## SrZn2P2 in P-3m1
r²SCAN+rVV10 results
density: 4.60 g/cm^3
ΔE vs. competing phases: -99 meV per atom
E_coh: 3.32 eV/atom

## layered perovskite K₂SrTa₂O₇
DFT (PBE) results
density: 5.99 g/cm^3
ΔE vs. competing phases: -53 meV per atom
E_coh: 6.20 eV/atom

## trigonal Th₂H₂Se in P3̄m1
DFT (r2SCAN) results
density: 9.62 g/cm^3
E_coh: 4.80 eV/atom
electronic DOS g(EF): 0.475 per eV per atom

## KTiF5 in C2221
DFT (PBE) results
density: 2.48 g/cm^3
ΔE vs. competing phases: -26 meV per atom
E_coh: 5.03 eV/atom